DFT results

Compound	System	Theory	Remark	Bader charge of O (ground state) [e]	Bader charge of O (with the core hole, counting its charge) [e]
α-cristobalite SiO2(101) with 4.9 Q³ silanols/nm²	surface O atom (bonded to Si, and to Sn of the adsorbate; 0.4 Å below the adsorbate-free surface's top heavy atom) beside the adsorbed product of the step O-Sn(NMe2)3* + NH3 → O-Sn(NH2)(NMe2)2* + HNMe2 (earlier: Sn(NMe2)4 binds at O-H and loses NMe2 as HNMe2), coverage = 0.61/nm2	r²SCAN on r²SCAN+rVV10 geometries	the product may have lower forms	-1.49	-0.85